First-principles data

| Formula | Space group | System | Method | Remark | Result | experimental value |
|---|---|---|---|---|---|---|
| Mg2SnSiO6 | R3 | +2.4% uniaxial strain along [0001] | PBE | - | total energy per atom referenced to zero strain 4.058 meV/atom; σ (uniaxial, tension positive) 5.451 GPa | - |
| Al₄TeSe₂S | #156 | -0.8% uniaxial deformation along [11̄00] | SevenNet-l3i5+D3(BJ) (machine-learned potential) | - | atomic volume 25.9 Å³/atom | - |
| Li₂TaNbO₆ | #148 | +2% (0001) biaxial strain | AM05 | - | electron effective mass m* 0.60 m_e | - |
| Al2B3N5 | C2 | +1.5% biaxial strain in the (001) plane | PBEsol | - | calculated minimum direct band gap 3.726 eV | - |
| Al₄PAs₃ | #160 | - | r²SCAN | doubtful: it includes the strain energy of another functional's geometry | heat of formation -0.65 eV/atom | - |
| Mn₂SbP₂ | #194 | - | LDA | doubtful: it includes the strain energy of another functional's geometry | heat of formation 0.02 eV/atom | - |
| ZrTi2N3 | Immm | - | PBEsol | - | heat of formation -1.90 eV/atom | - |
| SnSiO4 | C2221 | - | PBEsol | - | electron effective mass m* 0.57 m_e | - |
| Tl₂ClI | #38 | - | LDA | - | calculated VBM–CBM gap 1.40 eV | - |
| GaAlP₂ | #115 | - | r²SCAN | - | atomic volume 20.6 Å³/atom | - |
| LiZrPt₂ | #225 | - | PBEsol | - | atomic volume 16.0 Å³/atom | - |
| InGa₄AsSb₄ | #160 | - | PET-MAD-S 1.6 (machine-learned potential) | without LO-TO splitting | highest optical phonon frequency at Γ 251 cm⁻¹ | - |
| Ge3Si3N8 | P-6 | -1.2% biaxial strain in the (0001) plane | PBEsol | - | atomic volume 11.2 Å³/atom | - |
| rock-salt TiC | Fm-3m | - | PBE | - | bulk modulus 254 GPa | bulk modulus 242 GPa (rock-salt) |
| Fe4CoPdNi2 | P4/mmm | - | PBE | - | magnetic moment 1.84 μB per atom | - |
| K₂GeAs₂ | #72 | +3% (001) biaxial strain | WC | - | calculated VBM–CBM gap 0.78 eV | - |